| compound | space group | functional | volume [Å³/atom] |
|---|---|---|---|
| Sr2Zr3O8 | C2/m, No. 12 | MACE-MPA-0 (machine-learned potential) | 15.9 |
| Mg3Sc2SiO8 | Cm, No. 8 | MACE-MPA-0+D3(BJ) (machine-learned potential) | 11.0 |